{"formula": "tetragonal WRh4Pt4", "sg": "I4/mmm, No. 139", "xc": "r2SCAN", "W 5d orbital occupancy per atom": 4.7, "DOS-weighted average of E − EF over occupied W 5d states [eV]": -3.93, "Rh 4d orbital occupancy per atom": 8.2, "DOS-weighted average of E − EF over occupied Rh 4d states [eV]": -2.85, "Pt 5d orbital occupancy per atom": 8.8, "DOS-weighted average of E − EF over occupied Pt 5d states [eV]": -4.12}
{"formula": "CsAgCu2Se2", "sg": "C2/m", "xc": "r²SCAN+rVV10", "calculated lowest direct bandgap [eV]": 1.82}
{"formula": "orthorhombic Sc2Pt3Cu3", "sg": "Pmmm, No. 47", "xc": "r2SCAN", "DOS at the Fermi level (SOC included) [per eV per atom]": 0.45, "binding energy per atom relative to free atoms (SOC included) [eV atom⁻¹]": 5.10}
{"formula": "tetragonal SrCaRh2Si2", "sg": "P4mm, No. 99", "xc": "r2SCAN", "real relative permittivity (n² − k²) at 633 nm": -1.7, "imaginary dielectric function ε2(633 nm)": 13}
{"formula": "orthorhombic Nb4VB6", "sg": "Cmmm, No. 65", "xc": "r2SCAN", "real relative permittivity (n² − k²) at 633 nm": 1.7, "imaginary dielectric function ε2(633 nm)": 21}
{"formula": "hexagonal HfNiPdAl", "sg": "P63mc, No. 186", "xc": "r2SCAN", "Hf 5d orbital occupancy per atom": 2.9, "DOS-weighted average of E − EF over occupied Hf 5d states [eV]": -2.55, "Ni 3d orbital occupancy per atom": 8.8, "DOS-weighted average of E − EF over occupied Ni 3d states [eV]": -1.98, "Pd 4d orbital occupancy per atom": 9.2, "DOS-weighted average of E − EF over occupied Pd 4d states [eV]": -4.09}
{"formula": "monoclinic IrSbAs", "sg": "P21/c, No. 14", "xc": "r²SCAN + spin-orbit coupling", "band gap Eg including spin-orbit coupling (r2SCAN) [eV]": 0.89, "observed": "IrSbAs (phase not stated): band gap 0.4 eV (ceramic, thermal gap, approximate, from data up to 800 K, resistivity vs temperature)"}
{"formula": "ZrNi9Al2", "sg": "P4/mmm", "xc": "r2SCAN", "width of the photon-energy range with hyperbolic dispersion [eV]": 0.00, "mean imaginary part of the interband dielectric function from 800 to 2500 nm": 47}
{"formula": "cubic HfTaFeCo", "sg": "F-43m, No. 216", "xc": "r2SCAN", "N(EF) [per eV per atom]": 0.54}
{"formula": "PdIn4", "sg": "I4/mmm", "xc": "r2SCAN", "resistivity–mean free path product along the worst axis [×10⁻¹⁶ Ω m²]": 10.5}
{"formula": "orthorhombic CaAu2In3", "sg": "Pmc21, No. 26", "xc": "r2SCAN", "mean net atomic charge of Ca from Bader analysis [e]": 1.42, "mean net atomic charge of Au from Bader analysis [e]": -1.21, "mean net atomic charge of In from Bader analysis [e]": 0.34}
{"formula": "hexagonal Gd2Co2I", "sg": "P-6m2, No. 187", "xc": "r2SCAN", "partial DOS of Gd 5d states at EF per eV and Gd atom": 1.13, "partial DOS of Gd 4f states at EF per eV and Gd atom": 0.028, "partial DOS of Co 3d states at EF per eV and Co atom": 1.09, "partial DOS of I 5p states at EF per eV and I atom": 0.047}